Formula  Space group  System  Functional  Remark  Isotropic ¹⁷⁷Hf hyperfine coupling a [MHz]  Axial ¹⁷⁷Hf hyperfine coupling b (A∥ = a + 2b) [MHz]
monoclinic HfO2  #14  F at the O position complexed with S at the O position (F_{O}–S_{O}), charge 0, spin 1/2, on the O site with 3 Hf at a mean 2.08 Å and the O site with 3 Hf at a mean 2.08 Å, about C1 symmetry, nucleus: Hf with 7 O at 2.04 to 2.27 Å, 5.61 Å from the atom with the most spin  DD-PBE0 on HSE06 geometries  hardly checked against measurements for such a metal; this charge is never the stable one; the orbital term is left out, and may be large; the isotropic part lacks core polarization  10.4  -0.28